Calculated properties

| formula | space group | theory | crystal density [g/cm³] | energy relative to the most stable decomposition products [meV atom⁻¹] | DOS at the Fermi level [per eV per atom] |
|---|---|---|---|---|---|
| Cu₂ZnMnIn₂O₆ | Pm, #6 | r²SCAN+U | 5.91 | 122 | 0.07 |